DFT results

* Co3 Pd1 [I4/mmm]: r²SCAN electric field gradient Vzz at Pd -0.22 ×10²¹ V/m², Pd quadrupolar asymmetry parameter ηQ 0.00, unsigned quadrupole coupling constant (QCC) of Pd 3.57 MHz, highest NQR transition frequency for Pd 1.07 MHz
* C2 Cl1 Cs1 N2 Ni1 [I4/mmm]: r²SCAN K/G 2.24, longitudinal speed of sound 4.13 km/s, vt 2.18 km/s, average sound velocity 2.44 km/s, Debye temperature 268 K, minimum lattice contribution to the thermal conductivity 0.64 W m-1 K-1